Simulation summary

According to r2SCAN+rVV10, the (110) surface of SrBiO2Cl (I4mm) has a surface energy of 0.90 J/m2.

At the DFT-r2SCAN level, the (01-12) surface of Sr3As2O6 (R-3c) shows a surface energy of 0.38 J/m2.

At the DFT-r2SCAN level, a (2 2 1)-oriented surface of LaNi4Rh (Cmmm, no. 65) shows a surface energy of 1.83 J/m2.

At the r2SCAN+rVV10 level, a (5 0 1)-oriented surface of CuAl3PN5 (C222_1, no. 20) shows a surface energy of 2.74 J/m2.

According to DFT-r2SCAN, the (001) surface of Fe2RhPt2Al (P2/m) has a surface energy of 1.61 J/m2.

At the DFT-r2SCAN level, a (10-11)-oriented surface of AcSn3 (R-3m, no. 166) shows a surface energy of 0.59 J/m2.

At the DFT-r2SCAN level, a (1 1 0)-oriented surface of NiFe2O4 (I-42d, no. 122) shows a surface energy of 1.56 J/m2.

According to DFT-r2SCAN, the (11-23) surface of Ir4Cu2Ga9 (R3) has a surface energy of 1.17 J/m2.